Calculated properties

MoSi2-type Au2Al (I4/mmm, No. 139), +2% (110) biaxial strain | EAM (force field) | lowest zone-center optical phonon frequency (negative if imaginary) 83.50 1/cm